DFT results

amorphous In-Ga-Zn oxide (In:Ga:Zn = 1:3:6), Ga atom (bonded to 4 O; 3.28 Å from the defect) at an O vacancy with one H 2.9 Å away (charge -1; as H on metal; the missing O was bonded to 1 Ga and 2 Zn; the metals nearest to the vacant site are Ga at 1.5 Å, Zn at 1.7 Å, Zn at 1.8 Å, Zn at 2.7 Å and Ga at 3.3 Å)
functional: HSE06 on r2SCAN geometries
remark: such values missed their lab check; a learned potential made the glass; metals trap two of the electrons, and in HSE06 such forms are almost never as stable as charge +1
⁷¹Ga C_Q: 27.4 MHz

β-Si$_{3}$N$_{4}$(0001) surface with 6.0 NH$_{2}$/nm² and 6.0 NH/nm², reaction N-H* + Ge(OMe)4 → N-Ge(OMe)3* + MeOH (first ligand exchange), 1.50 nm² supercell
functional: HSE06-D3(BJ)//r2SCAN+rVV10
remark: r2SCAN+rVV10 missed its lab check on barriers
energy barrier relative to the adsorbed reactants: 0.60 eV
TS energy relative to isolated reactants: -0.18 eV
transition-state energy relative to the adsorbed products: 0.60 eV
effective barrier with desorption included (largest climb from any state to a later one along the reaction path): 0.60 eV

otherwise H-saturated diamond(001)-2×1 slab, reaction H2O(g) → OH* + H* (dissociative adsorption) at the two atoms of one dimer (bare C and bare C), 1.01 nm² surface cell
functional: r2SCAN+rVV10
O-C bond length of the newly formed bond in the product: 1.42 Å
H-C bond length of the newly formed bond in the product: 1.10 Å

the reaction CH3OH* → CH2OH* + H* on Mo(110) precovered with 8.0 O per nm², 1.12 nm² cell
functional: r2SCAN+rVV10//rev-vdW-DF2
remark: the same calculation in rev-vdW-DF2 missed its lab check on clean surfaces' barriers; any barrier to entering the layer is left out
transition-state level on the energy profile, with the gas-phase reactant as zero: 0.07 eV

amorphous In-Ga-Zn-O (In:Ga:Zn = 3:2:1), O atom (bonded to 2 In, 1 Ga and 1 Zn at 1.84 to 2.20 Å), pristine, quenched model 5
functional: HSE06 on r2SCAN geometries
remark: such values missed their lab check; a learned potential made the glass
¹⁷O quadrupolar coupling constant C_Q: 2.53 MHz

rhombohedral Bi$_{2}$Te$_{3}$ [R-3m, #166], Ru at an interstitial site (Ru$_{i}$), dopant-favourable growth limit, μ_Ru − μ_Ru(elemental) = -0.34 eV
functional: r2SCAN+rVV10 with HSE06 band edges
remark: a lower state may be missing; not checked against measurements
formation energy E$_{f}$ of the defect with charge +3 for a Fermi level at the top of the valence band: 1.12 eV
formation energy E$_{f}$ of the defect with charge +2 for a Fermi level at the top of the valence band: 1.13 eV
formation energy E$_{f}$ of the defect with charge +1 for a Fermi level at the top of the valence band: 1.67 eV
formation energy E$_{f}$ of the defect with charge 0 for a Fermi level at the top of the valence band: 2.37 eV
formation energy E$_{f}$ of the defect with charge -1 for a Fermi level at the top of the valence band: 3.21 eV
formation energy E$_{f}$ of the defect with charge -2 for a Fermi level at the top of the valence band: 3.85 eV

alpha-Al2O3 [R-3c], Hf on Al's site next to a vacancy of Al, charge +2, spin 2, about C1 symmetry, nucleus: O with 3 Al at 1.84 to 2.01 Å, 3.07 Å from the atom with the most spin
functional: DD-PBE0 on HSE06 geometries
remark: the ground state is unsure
isotropic ¹⁷O HFCC: -13.8 MHz
axial component of the ¹⁷O hyperfine tensor, (A∥ − A$_{iso}$)/2: -29.6 MHz
¹⁷O quadrupole coupling constant: -12.3 MHz
Voronoi atomic spin population ρ: 0.755 electrons

α-cristobalite SiO2(101) with 4.9 OCH3 per nm², etch step (*O)3Si(OCH3) + HF(g) + NH3(g) → (*O)2SiF(OCH3) + *OH + NH3(g) (HF breaking the Si-O back bond, with NH3 as the proton's relay), 1.63 nm² cell
functional: HSE06-D3(BJ)//r2SCAN+rVV10
remark: r2SCAN+rVV10 missed its lab check on barriers
activation barrier relative to the adsorbed reactants: 1.06 eV
TS energy relative to isolated reactants: 0.01 eV
reverse barrier height (from an intermediate state): 0.15 eV

amorphous In-Ga oxide (In:Ga = 1:5), O atom (bonded to 1 In and 2 Ga; 3.37 Å from the defect) at interstitial H (charge -1; as H on metal; nearest metals Ga at 1.6 Å, In at 2.3 Å, Ga at 3.0 Å, In at 3.1 Å and Ga at 3.2 Å)
functional: r2SCAN
remark: such values missed their lab check; a learned potential made the glass; usually not the lowest form at this charge
¹⁷O quadrupolar coupling constant C_Q: 5.10 MHz
electric field gradient asymmetry parameter: 0.14

wurtzite ZnO, As at an interstitial site (As$_{i}$), N$_{defect}$ = 1e20 cm^-3, charge state +3, free-carrier scattering omitted
functional: r2SCAN + T-matrix and Boltzmann transport
remark: this method missed its lab check on dopants that give free carriers; the defect's scattering is probably a little low; its structure depends on the supercell's size
average phonon-defect relaxation rate 1/τ at 1.5 THz, force-constant change only: 100 ns⁻¹
average phonon-defect relaxation rate 1/τ at 2 THz, force-constant change only: 77 ns⁻¹
average phonon-defect relaxation rate 1/τ at 3 THz, force-constant change only: 150 ns⁻¹
average phonon-defect relaxation rate 1/τ at 4 THz, force-constant change only: 160 ns⁻¹

amorphous In-Ga-Zn oxide (In:Ga:Zn = 3:1:1), O atom (bonded to 2 In, 1 Ga and 1 Zn; 2.95 Å from the defect) at interstitial H (charge +1; as a hydroxyl; nearest metals Zn at 2.4 Å, In at 2.6 Å, In at 2.7 Å, In at 2.8 Å and In at 3.4 Å)
functional: LAK on r2SCAN geometries
remark: such values missed their lab check; a learned potential made the glass
¹⁷O quadrupolar coupling constant C_Q: 2.51 MHz

SiFI₃ adsorbate on the Si termination of HfSi(210) (axis convention b < c < a)
functional: rev-vdW-DF2
remark: this method missed its lab check on binding energies; an adsorbate has partly split; some starts fell apart, so it may be short-lived
ΔG$_{ads}$ (harmonic approximation, 200 °C, 10 Pa): -1.47 eV
ΔG$_{ads}$ (harmonic approximation, 300 °C, 10 Pa): -1.22 eV
ΔG$_{ads}$ (harmonic approximation, 400 °C, 10 Pa): -0.97 eV

monoclinic HfO2 [P21/c], Ba on Hf's site next to Ti on Hf's site, charge -3, spin 1/2, about C1 symmetry, nucleus: Ti with 6 O at 1.83 to 2.24 Å, part of the defect and with the most spin
functional: r2SCAN on HSE06 geometries
remark: not checked against measurements; the sign means little, as η is near 1
e²qQ/h of ⁴⁷Ti: 16.8 MHz

amorphous In-Ga-Zn-O (In:Ga:Zn = 4:1:1), Ga atom (bonded to 4 O; 3.36 Å from the defect) at an O vacancy holding two H (charge +2; as one H on metal and a hydroxyl; the missing O was bonded to 3 In and 1 Zn; nearest metals In at 2.1 Å, In at 2.3 Å, Zn at 2.3 Å, In at 2.6 Å and Ga at 3.3 Å)
functional: HSE06 on r2SCAN geometries
remark: such values missed their lab check; a learned potential made the glass; the sign means little, as η is near 1
⁷¹Ga C_Q: 18.0 MHz

adsorbate-free anatase TiO$_{2}$(101), ordered monolayer of the carboxylic acid C12H25NO2 (R-COOH → RCOO* + H*, R = 11-aminoundecyl, H* on a surface anion)
functional: BEEF-vdW on rev-vdW-DF2 geometries
remark: this kind of calculation missed its lab check
most favourable monolayer density in terms of energy per molecule (of 2.58, 3.45 and 5.17): 3.45 molecules/nm²

WO3 [P21/c], Rh on W's site, with the pure elements as reservoirs
functional: HSE06
remark: a hybrid suits this metal reservoir poorly; not checked against measurements
formation energy E$_{f}$ of the defect with charge -2 for a Fermi level at the top of the valence band: 11.65 eV
formation energy E$_{f}$ of the defect with charge -3 for a Fermi level at the top of the valence band: 13.44 eV